First-principles data

Q: What does ωB97M-V/SMD//B3LYP-D4 give for the first intermediate in the aqueous cleavage of the B-N bond of B(OH)2-NHSiH3 (a cluster model of SiBN) by water (helped by H3PO4) (3 further explicit waters, etchant at 1 mol/L, associative path; at this point: adduct)?
A: The Wiberg bond order between the central B and the leaving N is 0.62, the IAO partial charge of the central B is 0.87 e and the IAO charge on the leaving N is -0.85 e.

Task: estimate the ωB97M-V/SMD//B3LYP-D4 result for the third intermediate in the aqueous cleavage of the B-N bond of B(OH)2-NHBH2 (a cluster model of boron nitride) by HF with H3O⁺ (3 further explicit waters, etchant at 1 mol/L, its parts already together, associative path; at this point: adduct).
Answer: Wiberg bond order between the central B and the leaving N 0.53, IAO partial charge of the central B 0.98 e, IAO charge on the leaving N -0.77 e and Wiberg bond order of the new B–F bond 0.76

Q: What does ωB97M-V/SMD//B3LYP-D4 give for the first transition state in the aqueous cleavage of the B-N bond of B(OH)2-NHSiH3 (a cluster model of SiBN) by water (3 further explicit waters, in pure water, associative path; at this point: B-O forms)?
A: The Wiberg bond order between the central B and the leaving N is 0.90, the IAO partial charge of the central B is 0.86 e, the IAO charge on the leaving N is -1.04 e and the Wiberg bond index (WBI) for the incipient B–O bond is 0.31.